First-principles data

formula	symmetry	theory	net spin moment [μB/atom]
Nb5S	Amm2	DFT-PBE	0.0